Computed values

MgAg4Sn [F-43m] by HISS+SOC => V/N 19.8 A^3/atom
LuSc3N4 [P-6m2] by MS2 => V/N 14.0 A^3/atom
ordered MgSe0.2Te0.8 [I-4m2], -1% biaxial strain in the (001) plane by r2SCAN (remark: without LO-TO splitting) => highest optical phonon frequency at Γ 300 1/cm
Hf3NbRh2 [P4/mmm] by r2SCAN => E_f -0.61 eV per atom
ordered In0.25Ga0.25Al0.5N [R3m], -1.2% biaxial strain in the (0001) plane by SCAN+rVV10 => energy difference ΔE with respect to the unstrained lattice 4.657 meV/atom, ⟨σ_∥⟩ (tension positive) -5.069 GPa
ordered PdIn0.5Ga0.5 [Cmmm] by r2SCAN => density of states within about 0.4 eV of the Fermi energy 0.335 states/eV per atom, highest Gamma-point phonon wavenumber of the calculated cell 188.0 1/cm
HP1-SiS2 [P21/c] by r2SCAN50 => calculated band gap 6.86 eV
rocksalt titanium monocarbide by r2SCAN+rVV10 => density of states within about 0.2 eV of the Fermi energy 0.127 states/eV per atom, ħω_p (directional average) 3.814 eV, bulk resistivity × MFP, directional mean 23.37 10⁻¹⁶ Ω m²
ordered In0.5Al0.5N [P3m1] by r2SCAN (remark: doubtful: two programs disagree under PBEsol) => c-axis phonon thermal conductivity κ_ph at T = 300 K 76.63 W/(m·K)
Hf2Zr3VN6 [P-62m] by SevenNet-l3i5 (machine-learned potential) => lowest optical phonon frequency at Γ (imaginary shown as negative) -45.36 1/cm
CuC4N2H4Cl2 [C2/m], at 3 GPa by r2SCANh => calculated band gap 2.20 eV
TiRh2Zn [Fm-3m] by PET-OMAD-S (machine-learned potential) => E_f -0.77 eV per atom